When rutile TiO2 with 2 Ti replaced by Al and 1 oxygen vacancy in a supercell of 16 formula units (lowest-energy arrangement considered, 0% biaxial epitaxial strain, (001) film, space group Cm, No. 8, ideal rutile axes ordered a ≤ b) is calculated with PBEsol (remark: the same calculation in PBEsol on the r2SCAN+rVV10 structure missed its lab check), the aa component of the electronic dielectric tensor is 6.16, the bb component of the electronic dielectric tensor is 6.16 and the electronic (ion-clamped) permittivity along c is 7.55.